Calculated properties

O3-NaRhO2 (#166) | r²SCAN | average Bader volume per Na atom 7.4 Å3 | average Bader volume per Rh atom 12.4 Å3 | average Bader volume per O atom 11.6 Å3
Sm3IrO7 (Pm), 193Ir Mössbauer spectrum | r²SCAN | Ir isomer shift δ (vs. Ir metal) -0.05 mm/s
K2MnVBr6 (#14) | r2SCAN+U+rVV10 | effective mass of holes at 4° to the ab-plane normal 3.7 m_e | b-axis hole effective mass 4.3 m_e | hole eff. mass (4° from a) 4.6 m_e
KGdThTe6 (#38) | HSE | theoretical minimum direct band gap 0.64 eV
Ra4Mo3O10 (#71) | r2SCAN+U | minimum molybdenum–oxygen bond distance d_min 1.95 Å | minimum radium–oxygen bond distance d_min 2.85 Å
elpasolite Cs2LiGdBr6 | r2SCAN+rVV10 | minimum lithium–bromine bond distance d_min 2.70 Å | minimum gadolinium–bromine bond distance d_min 2.80 Å | minimum cesium–bromine bond distance d_min 3.89 Å
RbBiCu2F8 (I422) | r2SCAN+U | minimum copper–fluorine bond distance d_min 1.89 Å | minimum bismuth–fluorine bond distance d_min 2.36 Å | minimum rubidium–fluorine bond distance d_min 2.76 Å
Ba8RhAu2Sn (#10) | r²SCAN | DOS at the Fermi level 0.85 per eV per atom
LaScZn17 (#160) | r²SCAN | magnitude of e²qQ/h at the Sc site 2.83 MHz | highest Sc NQR frequency 0.606 MHz
Ti2Cr3Fe (R-3m) | r²SCAN | average Bader volume per Ti atom 10.6 Å3 | average Bader volume per Cr atom 14.4 Å3 | average Bader volume per Fe atom 15.7 Å3
Sr5Ag5Zn2 (#12) | r²SCAN | average Bader charge of Sr 1.32 e | average Bader charge of Ag -1.13 e | average Bader charge of Zn -0.48 e
Au5InSb (P4/mmm) | r²SCAN | C_abs/V of a small sphere in water (400–700 nm) 20 μm²/μm³ | C_abs/V of a small sphere in water (700–1350 nm) 2.0 μm²/μm³